Simulation summary

Lu2Ru2O7 (space group Fd-3m, cubic), Mo at the Ru position, 1 of 8 replaced / HSEsol / net spin magnetisation per cell: 14 μB / maximum local spin moment: 1.395 μB
MnBiS2Br (space group C2/m), Cd substituting for Mn (next to 4 Br and 2 S), 1 in 6 / PBEsol (remark: not the ground state) / net spin magnetisation per cell: 25 μB / maximum local spin moment: 4.351 μB
InAl5P6 (space group C222, orthorhombic), neutral In-on-P antisite (next to 4 Al), 24-atom host supercell / revTPSS (remark: doubtful) / net spin magnetisation per cell: 0.348 μB / maximum local spin moment: 0.071 μB
K2AgBi (space group Cmcm, orthorhombic), Sn at the Bi position, 1 of 8 replaced / r2SCAN / net spin magnetisation per cell: 1 μB / maximum local spin moment: 0.250 μB
m-HfO2, Mg at the Hf position, doped with 25% magnesium / r2SCAN+SOC / net spin magnetisation per cell: 1.999 μB / maximum local spin moment: 0.612 μB / largest orbital moment magnitude on any atom: 0.003 μB
Al3B5N5P3 (space group P1), neutral P vacancy (next to 4 B), 32-atom cell / r2SCAN+D3(BJ)-ATM / net spin magnetisation per cell: 1 μB / maximum local spin moment: 0.137 μB
CaPd3V4O12 (space group Im-3), Ta substituting for V, 1 in 8 / HSEsol / net spin magnetisation per cell: 8 μB / maximum local spin moment: 1.461 μB
Mo2SSe2Te, Sb substituting for Te in a sheet, 25% Sb / PBEsol (remark: doubtful: the moment doesn't fit the electron count, so bands are partly filled on this k-mesh) / net spin magnetisation per cell: 0.501 μB / maximum local spin moment: 0.088 μB
RbSnCl3 (space group R-3, rhombohedral), Tl at the Sn position, doped with 12.5% thallium / r2SCAN / net spin magnetisation per cell: 1 μB / maximum local spin moment: 0.074 μB
CdGeP2 chalcopyrite, Ta at the Ge position, 1 of 8 replaced / BEEF-vdW / net spin magnetisation per cell: 1 μB / maximum local spin moment: 0.487 μB
beta-Co, substitutional Sc atom, 1 of 27 replaced / LDA (remark: doubtful) / net spin magnetisation per cell: 38.78 μB
Mg2CdTe3 (space group Cc), Bi substituting for Te (site 1 of 3), 1 in 18 / mBEEF / net spin magnetisation per cell: 0.999 μB / maximum local spin moment: 0.306 μB